HSE06 hybrid DFT gives TiTa2O7 (space group Ima2) a theoretical minimum direct band gap of 4.29 eV.
r²SCAN+U gives MnTiO4 (space group P21/c) a modulus of rigidity of 123 GPa and an elastic modulus of 315 GPa.
r2SCAN meta-GGA predicts that BeGaB3O7(010) surface (space group P2_1/m) has a γ_surf of 1.0 J m⁻².
r²SCAN+rVV10 gives KPaAs2 (space group R-3m) a modulus of rigidity of 26 GPa and an elastic modulus of 66 GPa.
HSE06 hybrid DFT gives Zn3WO6 (space group C2/c) a theoretical Eg of 4.1 eV.
r2SCAN meta-GGA predicts that YScGa3 (space group Cmcm) has a ΔHf of -0.7 eV atom⁻¹.
r²SCAN+rVV10 gives monoclinic MnSb2S4(10-2) surface a γ_surf of 0.4 J m⁻².
r2SCAN meta-GGA predicts that ScCoGe (space group P-62m) has a K0 of 117 GPa.
r²SCAN+rVV10 gives CsCa2NH2 (space group P-3m1) a ΔHf of -0.7 eV atom⁻¹.
r²SCAN+rVV10 gives SnSi9 (space group P2/c) a K0 of 91 GPa.
optB86b-vdW gives Zr3TiTe2 (space group P4mm) a magnetization M of 0.0 Bohr magnetons per atom.
HSE06+D3 gives Cu2CdSnTeSe3 (space group Cm) a theoretical minimum direct band gap of 0.75 eV, a bandgap calculated with spin–orbit coupling (SOC) of 0.65 eV, a calculated density of 6.03 g/cc and a formation energy with respect to competing phases of 10 meV per atom.